Fr3AuS2 in R-3c, #167 by HSE06 -> calculated Eg (direct) 2.65 eV, calculated Eg (with SOC) 2.60 eV, calculated spin-orbit-corrected direct band-gap energy 2.60 eV